formula	case	functional	remark	result
Ga vacancy near the interface of amorphous Al$_{2}$O$_{3}$ on amorphous InGaZnO$_{4}$	2.2 angstroms inside the InGaZnO$_{4}$ (amorphous) from interface 1	HISS	one site in one model; a metastable level in HSE06; the glass itself may hold the carrier; an unsure charge correction; the same calculation in HSE06 missed its lab check	thermodynamic charge-state transition energy (-1/-2) measured from the valence band top of amorphous InGaZnO$_{4}$ 2.85 eV
N_O accompanied by added F near the interface of an a-SiO$_{2}$ layer on a-InGaZnO$_{4}$ (model #2)	3.5 angstroms inside the InGaZnO$_{4}$ (amorphous) from interface 1	HISS	one site in one model; the glass itself may hold the carrier; includes a wider rearrangement of the stack; an unsure charge correction; its depth differs with its charge; the same calculation in HSE06 missed its lab check	thermodynamic charge-state transition energy (+4/-2) measured from the valence band top of amorphous InGaZnO$_{4}$ 2.80 eV